binary-encounter-Bethe (BEB) theory on G0W0 levels//ωB97X-D3(BJ) gives gaseous Zr(SiH3)(NMe2)3 (name: tris(dimethylamido)(silyl)zirconium) (remark: not checked against measurements) an electron collisional ionisation rate coefficient in a Maxwellian plasma with kT_e = 2 eV of 1.7e-15 m³/s, an electron collisional ionisation rate coefficient in a Maxwellian plasma with kT_e = 3 eV of 1.1e-14 m³/s, an electron collisional ionisation rate coefficient in a Maxwellian plasma with kT_e = 5 eV of 6.1e-14 m³/s and an electron collisional ionisation rate coefficient in a Maxwellian plasma with kT_e = 10 eV of 2.8e-13 m³/s.

RPBE predicts that GB diffusion of F in bcc W (along the Σ5(210)[001] STGB) (remark: the same calculation in r2SCAN missed its lab check) has an energy of the segregated solute minus that at its most stable site in bulk W of -3.14 eV.

rev-vdW-DF2 gives IrH(CO)4 on NH-precovered Ir(111) (5.8 NH/nm²) (1.03 nm² cell) (remark: the layer rearranges into a higher form than its reference, and a lower one may exist; an adsorbed state may be short-lived) a shortest Ir-Ir bond length at the adsorbate/surface interface of 2.67 Å, a closest C(ads)–Ir(surf) contact of 1.86 Å, a closest H(ads)–Ir(surf) contact of 1.69 Å, a r_max(Ir–C), adsorbate-internal bonds of 2.46 Å, a r_max(C–O), adsorbate-internal bonds of 1.20 Å and an internal Ir-H bond length of the adsorbate of 1.89 Å.

r2SCAN+rVV10//rev-vdW-DF2 gives the step in which adsorbed NH3 and adsorbed Cl react to give adsorbed NH2 and adsorbed HCl on Si/Ti-terminated Ti5Si3(0001) (remark: not checked against measurements; run without spin, with rev-vdW-DF2's change with spin added; the program warned about an electronic state) a ΔE of reaction with adsorbates at infinite separation of 2.15 eV.

RPBE//r2SCAN+rVV10 gives the initially clean (100) surface of cubic TaN after 10.4 N per nm² were each replaced by 2 O (0.77 nm² cell) (remark: a rebuilt layer, which a real surface needn't reach; r2SCAN+rVV10's magnetism here may be an artefact; the slab may be too thin; the starting surface has a lower form) a work function Φ of 5.11 eV and a Δφ vs. the unmodified surface of 2.16 eV.

RPBE//r2SCAN+rVV10 gives the reaction O-Mg(C5H5)* + N2H4 → O-Mg(NHNH2)* + CpH (co-reactant's ligand exchange; following O-H* + MgCp2 → O-Mg(C5H5)* + CpH; the grafted Mg is bonded to one O and one OH of the surface) on α-cristobalite SiO2(101) with a single-silanol density of 4.9 nm⁻² (1.63 nm² cell) (remark: r2SCAN+rVV10 missed its lab check on barriers; a lower path may exist) an E_act (adsorbed reactants → TS) of 0.78 eV and a saddle-point energy relative to the reactant asymptote of 0.46 eV.

DFT-HSE06 gives a pair made of a nitrogen atom occupying an oxygen lattice site and a nitrogen atom occupying an oxygen lattice site in rutile SnO2 (charge -1, spin 1/2, about Cs symmetry, nucleus: Sn with 5 O at 2.04 to 2.09 Å and 1 N at 2.10 Å, 2.1 Å from the atom with the most spin) (remark: the isotropic part lacks core polarization) an a_iso(¹¹⁹Sn) of 303 MHz and a ¹¹⁹Sn dipolar hyperfine coupling T (A∥ = a_iso + 2T) of 9.21 MHz.

DD-RSH-CAM gives a platinum atom occupying a magnesium lattice site in cubic MgZn3Se4 [P-43m, no. 215] (an ordered alloy) a FWHM at room temperature of the luminescence from hole capture by a centre of charge -1 of 0.32 eV.

HSE06 on r2SCAN geometries gives an O atom (bonded to 4 In; 2.31 Å from the defect) at interstitial H (charge +1; as a hydroxyl; nearest metals In at 2.4 Å, In at 2.4 Å, In at 2.5 Å, In at 2.7 Å and In at 3.5 Å) in glassy In2O3 (remark: such values missed their lab check; a learned potential made the glass; the structure isn't a minimum in HSE06; the sign means little, as η is near 1) a ¹⁷O quadrupole coupling constant (C_Q) of -2.01 MHz.

DFT-r2SCAN predicts that a beryllium atom occupying a tantalum lattice site in tetragonal Ta4N5 [I4/m, no. 87] has a QTAIM atomic charge q(Be) of 1.74 e, a Be site moment, m(Be) of 0 Bohr magnetons, a trace of the relaxation volume tensor of -2.5 Å^3 and a d_min(Be-N) of 1.69 Å.

LAK on r2SCAN geometries predicts that AlN (P63mc) with Sn on 6.25% of the Al sites (3.0×10²¹ cm⁻³) (periodic array of neutral dopants, at the undoped r2SCAN lattice, no spin-orbit coupling) (remark: not checked against measurements; one dopant per cell can't show mixed charge states) has a number of free carriers per dopant atom in the host bands of 0.00.

DFT-r2SCAN gives a Ga atom (bonded to 4 O; 3.29 Å from the defect) at interstitial H (charge -1; as H on metal; nearest metals Ga at 1.6 Å, Ga at 2.8 Å, Ga at 2.9 Å, Ga at 3.0 Å and Ga at 3.2 Å) in amorphous Ga2O3 (remark: not checked against measurements; a learned potential made the glass; usually not the lowest form at this charge; without the cell's charged background, about 0.2 eV higher per unit of positive charge; with the core hole its sign may differ) an initial-state contribution to the Ga 1s binding energy shift from the average over Ga atoms in the defect-free film of 0.38 eV and an initial-state Ga 1s core-level binding energy shift relative to the same atom in the defect-free structure of -0.14 eV.

r2SCAN+rVV10 predicts that the reaction PH3(g) → PH2* + H* (dissociative adsorption; PH2 goes to the Si atom and H to the Ge atom) at the two atoms of one dimer (bare Si and bare Ge) on clean Si0.5Ge0.5(001)-(2×1) strained to Si (−2.0%) (2.36 nm² cell) (remark: one random arrangement of the alloy) has a R(P-Si) in the transition-state geometry, new bond of 2.27 Å, a R(H-Ge) in the transition-state geometry, new bond of 1.95 Å, a transition-state interatomic distance of the P–H bond broken in the reaction of 1.64 Å and a lower bound on the magnitude of the imaginary frequency at the transition state of 894 cm⁻¹.

r2SCAN+rVV10 predicts that tetragonal (P42/nmc) HfO2 (clamped to the polar phase's (101) plane at +3% biaxial strain, in its own lowest orientation) (remark: the tetragonal cell is distorted, and is tetragonal only on average) has an in-plane film stress, averaged over the two in-plane directions (tensile > 0) of 2.5 GPa.

LAK on r2SCAN geometries gives F-43m GaAs containing 3.4×10²⁰ cm⁻³ of Hf_Ga defects (1.56% of Ga sites) (periodic array of neutral dopants, at the undoped r2SCAN lattice, no spin-orbit coupling) (remark: not checked against measurements) an ε̄_d(maj) − E_V of the Hf d level in the conduction band, majority spin of 1.51 eV, a lower edge of the majority-spin Hf d band in the conduction band relative to the VBM of 1.38 eV, an E_top − E_VBM of the majority-spin Hf d resonance in the conduction band of 1.61 eV, an occupancy of the Hf d level in the conduction band, majority spin of 47 % and a fraction on Hf of the Hf d level in the majority-spin conduction band of 63 %.

DFT-PBEsol gives tungsten atoms randomly occupying aluminum lattice sites in cubic Al [Fm-3m, no. 225] (5.8 per 100 lattice sites) an rms displacement u_rms of atoms from their lattice sites of 0.08 Å and a greatest principal strain in any simulation cell with respect to the perfect crystal of equal volume, uncertain by ≤2 points of 0.7 %.

r2SCAN on HSE06 geometries predicts that a pair made of a hafnium atom occupying an aluminum lattice site and a sulfur atom occupying a nitrogen lattice site in AlN (charge 0, spin 1, about C3v symmetry, nucleus: N with 4 Al at 1.93 to 1.96 Å and 1 Hf at 2.45 Å, 2.45 Å from the atom with the most spin) (remark: in a test radical the isotropic part was over 25% off the all-electron value) has an isotropic hyperfine parameter A_iso of ¹⁴N of -0.09 MHz and a ¹⁴N anisotropic hyperfine constant b (A∥ = a + 2b) of -0.48 MHz.

LAK ΔSCF on r2SCAN geometries predicts that the nearest metal to an H on metal at an O vacancy holding one H (charge -1; with two electrons trapped on metals) in low-density a-InGaZnO4 model with ρ = 5.53 g·cm⁻³ (remark: not checked against measurements; a learned potential made the glass; without the cell's charged background, about 0.2 eV higher per unit of positive charge; some sites may ionize in a larger cell; some sites aren't minima in HSE06; some sites include a lasting rearrangement of the glass; most sites are probably less stable than at charge +1) has a mean shift in Ga 2p core-electron binding energy (ΔCEBE) across 15 sites where the atom is gallium, measured from that element's average in the defect-free film of -0.02 eV, a minimum Ga 2p core-level binding-energy shift over 15 Ga sites (relative to the Ga mean in the defect-free film) of -0.47 eV and a XPS binding-energy shift of Ga 2p from the gallium average in the defect-free film (highest value among 15 sites where the probed atom is Ga) of 0.84 eV.

DFT-r2SCAN gives t-phase ZrO2 (space group P42/nmc) with 3.12 cation% Ba and 3.12 cation% Mo (stress-free, one quasi-random Zr30BaMoO64 cell) (remark: not checked against measurements) a min(a_pc, b_pc, c_pc) of 5.119 Å, an intermediate pseudo-cubic cell parameter of 5.129 Å and a largest pseudocubic lattice parameter of 5.273 Å.

DFT-r2SCAN predicts that an O atom (bonded to 1 Ga and 2 Zn; 3.54 Å from the defect) at an O vacancy (charge 0; the missing O was bonded to 2 Ga and 1 Zn; nearest metals Ga at 1.5 Å, Ga at 1.6 Å, Zn at 2.4 Å, Ga at 3.3 Å and Zn at 3.5 Å) in amorphous In-Ga-Zn oxide (In:Ga:Zn = 1:3:6) (remark: such values missed their lab check; a learned potential made the glass) has a ¹⁷O quadrupole coupling constant (C_Q) of 4.48 MHz and an EFG asymmetry parameter η of 0.15.

DFT-HSE06 predicts that a copper atom occupying an yttrium lattice site in bixbyite Y2O3 (charge -1, spin 1/2, on the Y site with 6 O at a mean 2.28 Å, about C1 symmetry, nucleus: O with 1 Cu at 2.07 Å and 3 Y at 2.28 to 2.37 Å, 2.07 Å from the atom with the most spin, mean of 2 alike) has an isotropic ¹⁷O HFCC of -32.9 MHz, an anisotropic part b of the ¹⁷O hyperfine interaction (A∥ = a_iso + 2b) of -11.3 MHz, a ¹⁷O quadrupolar coupling constant C_Q of -3.26 MHz, an EFG asymmetry parameter η of 0.26, a Voronoi spin population of the atom of 0.064 electrons and a PAW-sphere s spin population of the atom of 0.004 electrons.

r2SCAN+rVV10//rev-vdW-DF2 gives NiCl* dissociation to Ni* + Cl* on Ni-precovered (15.6 nm⁻²) Si-terminated NiSi2(111) (1.15 nm² cell) (remark: the same calculation in rev-vdW-DF2 missed its lab check on clean surfaces' barriers; the saddle has no imaginary mode on a rigid slab; the clean surface was searched harder than the layer) a coverage-induced shift of the transition-state energy from its clean-surface value, both relative to the gas phase of 0.04 eV.

r2SCAN+rVV10 predicts that the band of the rock of CH3 bonded to C (mixed with the symmetric Mo-N stretch of N bonded to C and Mo; the highest in wavenumber of 5 such; one mode per cell) at the reacting site after the step Si-H* + Mo(NtBu)2(NMe2)2 → Si-Mo(NtBu)2(NMe2)* + HNMe2 on Si(100)-(2×1):H with one H bonded to each Si of every dimer (1.2 nm² cell) (remark: not checked against measurements; the product may have lower forms) has an IR band intensity per simulation cell (electric field along the surface normal) of 0.5 km/mol.

HSE06 on r2SCAN geometries gives an O atom (bonded to 4 In; to 4 In and 1 Ga without the defect; 2.66 Å from the defect) at an O vacancy (charge +2; the missing O was bonded to 4 In; nearest metals In at 1.8 Å, In at 2.3 Å, In at 2.5 Å, In at 2.8 Å and Ga at 3.5 Å) in amorphous In-Ga oxide (In:Ga = 2:1) (remark: such values missed their lab check; a learned potential made the glass; includes a lasting rearrangement of the glass; the sign means little, as η is near 1) a ¹⁷O quadrupole coupling constant (C_Q) of 3.11 MHz.